First-principles data

ordered Ga0.5Al0.5P (space group #115), Si_Ga center, 1 in 8 by PET-OMat-S+D3(BJ) (machine-learned potential) => substitution energy 0.6 eV
ordered Mo0.5W0.5Se1.5Te0.5 (space group #156), Bi_Se center (site 4 of 6), 1 in 18 by optB88-vdW (remark: doubtful: it includes the strain energy of another functional's geometry) => substitution energy 2.3 eV
BaSrTiSnO6 (space group I-4), In substituting for Ti, 1 in 4 by PBEsol => substitution energy 7.0 eV
ordered Hf0.5Ti0.5N (space group #123), H_N center (next to 4 Hf and 2 Ti), under +2% of biaxial strain in the (001) plane, 1 in 16 by PBEsol => substitution energy 3.1 eV
LuNbSe4 (space group P-6m2), Ta substituting for Nb, under -1% of biaxial strain in the (0001) plane, 1 in 4 by PBE (remark: doubtful: it includes the strain energy of another functional's geometry) => substitution energy 0.2 eV
LiPd7 (space group #225), Cu_Li center, 1 in 4 by r2SCAN (remark: doubtful) => substitution energy 1.2 eV
Hf3S5Te, Bi_Te center in a sheet, 1 in 4 by SevenNet-l3i5 (machine-learned potential) => substitution energy 1.8 eV
hexagonal WC (space group P-6m2), Se substituting for C, under -3% of biaxial strain in the (0001) plane, 1 in 18 by LAK (remark: doubtful: it includes the strain energy of another functional's geometry) => substitution energy 5.2 eV
thallium chloride (space group #63), Br_Cl center, 1 in 12 by PBEsol => substitution energy 0.2 eV
GeSiO4 (space group Cmmm), N substituting for O (next to 2 Ge and 1 Si), 1 in 16 by SevenNet-0 (machine-learned potential) => substitution energy 4.8 eV
chalcopyrite CuInS2 (space group I-42d), Ni substituting for Cu, 1 in 8 by PET-OMat-S (machine-learned potential) => substitution energy 0.6 eV
Si7C (space group P-43m), N substituting for Si (next to 1 C), 1 in 28 by r2SCAN (remark: doubtful) => substitution energy -1.3 eV